Formula  Symmetry  Method  Remark  Mixing enthalpy with respect to P2/m RuCo2NiSi8 and P2/m RuIr2NiSi8 [meV atom⁻¹]
RuCoIrNiSi8  P2/m  PET-OMat-S (machine-learned potential)  doubtful: the cell and its end members may not have kept one structure  -0.980